DFT results

We ran r²SCAN on Sn6SiO8 (space group P63mc) and found that its net magnetic moment is 0.00 μB/atom. When MgHfPt2Bi2 (space group I-42d) is calculated with r²SCAN, the net magnetic moment is 0.00 μB/atom. We ran r²SCAN on YIrGa$_4$ (space group Pmma, no. 51) and found that its net magnetic moment is 0.00 μB/atom. We ran r²SCAN on KOs$_2$In$_6$Sn$_3$ (space group P6/mmm, no. 191) and found that its net magnetic moment is 0.00 μB/atom.